{"formula": "GeSSe", "sg": "C2", "xc": "DFT (PBEsol)", "remark": "doubtful", "near-Fermi-level density of states (DOS, window half-width ≈ 0.4 eV) [states/eV per atom]": 0.274}
{"formula": "Sr3Ti2RuO9", "sg": "P4/mmm", "xc": "DFT (PBEsol)", "near-Fermi-level density of states (DOS, window half-width ≈ 0.4 eV) [states/eV per atom]": 0.218, "spin polarization ratio near the Fermi energy [%]": 6.25, "largest local magnetic moment (spin contribution) [μB]": 0.294}